Calculated properties

formula & symmetry & case & theory & remark & result \\
\hline
V$_2$Au & #12 & -0.8% [001] uniaxial strain & PBEsol & without LO-TO splitting & top zone-centre optical mode 311 1/cm \\
Ag$_2$Zn$_3$Al$_3$ & #155 & - & HSE06 & - & atomic volume 16.3 Å3/atom \\
CsK2Co3Se6 & C2/m & - & PBEsol & - & Voigt–Reuss–Hill shear modulus 33.30 GPa; polycrystalline Young's modulus (Hill) 84.11 GPa; highest phonon frequency at q = 0 for the cell used in the calculation 276.1 1/cm; formation energy referenced to the R-3m phases of KCoSe$_2$ and CsCoSe$_2$ 7.709 meV/atom; Poisson's ratio from the Hill-averaged bulk and shear moduli 0.263; polycrystalline P-wave velocity 4.305 km s⁻¹ \\
Zr2TiPtSi4 & Pm & on the lattice of Zr2TiNiSi4 & r2SCAN & doubtful: the average over energy may be far from the value at the Fermi level itself, and can even change the other way & density of states N(E) averaged over approximately E$_F$ ± 0.2 eV 0.354 states/eV per atom \\